Simulation summary

Q: What does rev-vdW-DF2 give for the dissociation step *Si₃H₈ → *SiH₃SiH₂ + *SiH₃ on the (100) facet of CoSi terminated by both Co and Si (remark: it probably has a faster way to split)?
A: The Si-Si distance in the transition state (breaking bond) is 3.63 Å, the magnitude of the transition state's imaginary frequency (rigid slab) is 125 cm-1, the net Bader charge on the adsorbate in the transition state is 0.16 e and the zero-point correction to the forward barrier is -0.01 eV.